{"formula": "InSe", "sg": "No. 194", "case": "started as wurtzite", "xc": "DFT (LDA)", "remark": "doubtful: it includes the strain energy of another functional's geometry", "energy relative to the P63/mmc phase [meV per atom]": 147.9}